r²SCAN ΔSCF on r²SCAN+rVV10 geometries gives a surface O atom (bonded to Si, and to Si of the adsorbate; 0.3 Å below the adsorbate-free surface's top heavy atom; one of 2 alike) beside the adsorbed product of the step O-H* + O-Si(nPr)(OMe)2* → (O)2Si(nPr)(OMe)* + MeOH (earlier: Si(nPr)(OMe)3 binds at O-H and loses OMe as MeOH) on non-crystalline SiO2 carrying 4.1 OH per nm² of surface (surface coverage 0.69 nm⁻²) (remark: its lab check passed, but had no case like this; one small patch, and a learned potential made the glass; the surface is metastable, as it has a lower form; the product may have lower forms) a core-level O 1s binding energy (from the vacuum level of the adsorbate-free surface, calibrated to one measured line) of 538.18 eV, a core-level O 1s binding-energy shift (relative to the substrate's own line) of -0.02 eV, an initial-state part of the O 1s shift (relative to the substrate's own line) of -0.09 eV and a final-state (screening) part of the O 1s shift (relative to the substrate's own line) of 0.07 eV.